Simulation summary

first transition state in the aqueous cleavage of the Si-N bond of Si(OH)3-NH2 (a cluster model of silicon nitride) by NH2OH (by its O), 3 further explicit waters, etchant at 1 mol/L, associative path; at this point: Si-O forms / ωB97M-V/SMD//B3LYP-D4 / Si-N Wiberg bond order (bond to the leaving group): 0.46 / intrinsic atomic orbital charge on the central Si: 1.82 e / intrinsic atomic orbital charge on the leaving N: -0.77 e / Si-O Wiberg bond order (forming bond): 0.21
fourth transition state in the aqueous cleavage of the Si-N bond of Si(NH2)2(OH)-NHSiH3 (a cluster model of silicon nitride) by HF with HCl, 3 further explicit waters, etchant at 1 mol/L, its parts already together, associative path; at this point: 2 H transfers / ωB97M-V/SMD//B3LYP-D4 / Si-N Wiberg bond order (bond to the leaving group): 0.58 / intrinsic atomic orbital charge on the central Si: 1.80 e / intrinsic atomic orbital charge on the leaving N: -1.12 e